Task: estimate the r2SCAN meta-GGA result for InCl in P-43m.
Answer: computed least direct gap 2.05 eV

Task: estimate the r2SCAN meta-GGA result for MgAg4Cd3 in Im-3m.
Answer: volume 19 Å³ per atom

Q: What does r2SCAN+rVV10 give for a (001)-oriented surface of BPH₄ in Pmmn?
A: The surface energy is 0.1 J/m².

Task: estimate the HSE06, with r2SCAN's spin-orbit correction result for InTeSe in P2₁/c.
Answer: computed band gap in the photodiode 1.33 eV

Q: What does vdW-DF-cx give for GaKTe₂ in C2/c?
A: The density is 4.30 g/cm³ and the energy above competing phases is 24 meV/atom.

Q: What does r2SCAN+rVV10 give for Cd3Zn5Br16 in P2/m?
A: The formation energy is -1.0 eV per atom.

Q: What does r2SCAN+rVV10 give for a (10-11)-oriented surface of AlBe₆Sr₄Si in P-6m2?
A: The surface energy is 0.6 J/m².

Q: What does r2SCAN meta-GGA give for ZnH₂ in P4₂/mnm?
A: The volume is 8 Å³ per atom.

Task: estimate the HSE06 hybrid DFT result for W₂NaN₃ in P6₃/mmc (remark: without spin-orbit coupling).
Answer: computed band gap 0.0 eV

Task: estimate the r2SCAN meta-GGA result for Hf2CrCo20B6 in Fm-3m.
Answer: volume 10 Å³ per atom

Task: estimate the r2SCAN meta-GGA result for a (11-22)-oriented surface of Zr₂Sc₄Si₃B₃Se₃ in P-62m.
Answer: surface energy 1.3 J/m²

Q: What does r2SCAN meta-GGA give for Sc2PS in P4/mmm?
A: The formation energy is -2.0 eV per atom.